DFT results

According to TASK, an O vacancy with added 2 F near the interface of orthorhombic Hf0.5Zr0.5O2(100) on amorphous SiO2 (depth into orthorhombic Hf0.5Zr0.5O2 from interface 1: 0.3 Å) (remark: one site in one model; one charge is only metastable; the defect moves or rebonds away from this site; the same calculation in HSE06 missed its lab check) has a CTL (+2/+1) relative to the o-Hf0.5Zr0.5O2 VBM of -0.32 eV.